Simulation summary

Formula	Symmetry	Case	Theory	Remark	Result
Hf3NbAl2C2	P3m1	(11-20) surface, 4.8 Å film	HSE06	-	electron work function 3.67 eV
CsKS	P4/nmm, #129	neutral vacant cesium site (Va_Cs), 24-atom supercell	RS-DDH	doubtful: the result may have an error that comes from the set-up or the analysis	calculated largest Eg near the Fermi energy 3.587 eV